First-principles data

crystal & space group & system & method & remark & isotropic ²⁹Si hyperfine parameter A$_{iso}$ [MHz] & ²⁹Si dipolar hyperfine coupling T (A∥ = a$_{iso}$ + 2T) [MHz] \\
\hline
beta-Si3N4 & P63/m & B on Si's site, charge 0, spin 1/2, about Cs symmetry, nucleus: Si with 4 N at 1.72 to 1.81 Å, 1.81 Å from the atom with the most spin, mean of 2 alike & HSE & the isotropic part lacks core polarization & 27.2 & 0.28 \\
diamond cubic elemental silicon & - & chromium interstitial defect (Cr$_{\mathrm{i}}$), charge +1, spin 5/2, about Td symmetry, nucleus: Si with 4 Si at 2.35 to 2.42 Å and 1 Cr at 2.75 Å, 2.75 Å from the atom with the most spin, mean of 6 alike & DD-PBE0 on HSE06 geometries & the isotropic part lacks core polarization & 1.51 & -1.57 \\
quartz (silicon(IV) oxide) & P3$_{2}$21 & nitrogen incorporated on the oxygen sublattice (NO), charge +1, spin 1, about C1 symmetry, nucleus: Si with 3 O at 1.58 to 1.59 Å and 1 N at 1.80 Å, 1.8 Å from the atom with the most spin & DD-PBE0 on HSE06 geometries & HSE06, which gave the structure, may spread the hole too far; the isotropic part lacks core polarization & 24.4 & -0.67 \\
4H-carborundum & - & nickel incorporated on the silicon sublattice (NiSi), 4H polytype, charge -1, spin 3/2, on the hexagonal site of Si, about C3v symmetry, nucleus: Si with 4 C at 1.88 to 1.89 Å, 6.17 Å from the atom with the most spin, mean of 3 alike & HSE & the isotropic part lacks core polarization & -1.36 & -0.12 \\
sinoite (disilicon dinitride oxide) & - & vacancy-carbon pair (VN–CN), charge -1, spin 1/2, about C1 symmetry, nucleus: Si with 1 O at 1.64 Å and 2 N at 1.72 to 1.75 Å, with the most spin & PBEsol on HSE06 geometries & the isotropic part lacks core polarization & -745 & -42.2 \\